DFT results

compound, symmetry, case, functional, remark, result
α-gallium oxide, -, "Al replacing Ga (Al_Ga), direction-averaged value for charge-neutral defects", PBEsol (partly with r2SCAN force constants) + T-matrix and Boltzmann transport, the same calculation in r2SCAN missed its lab check, lattice thermal conductivity at 300 K (1e17 defects/cm³) 15.3 W/(m K); lattice thermal conductivity at 300 K (1e18 defects/cm³) 15.2 W/(m K); lattice thermal conductivity at 300 K (1e19 defects/cm³) 15.2 W/(m K); lattice thermal conductivity at 300 K (1e20 defects/cm³) 14.8 W/(m K); lattice thermal conductivity at 300 K (1e21 defects/cm³) 12.6 W/(m K)
zinc-blende aluminum phosphide, #216, "Zn replacing Al (Zn_Al), 1×10²⁰ cm⁻³ of defects in the -1 charge state, neglecting phonon-carrier scattering", PBEsol (partly with r2SCAN force constants) + T-matrix and Boltzmann transport, the same calculation in r2SCAN missed its lab check on dopants that give free carriers; the defect's scattering is probably a little low, lattice thermal conductivity at 300 K (with only the defect's force-constant change) 75.2 W/(m K)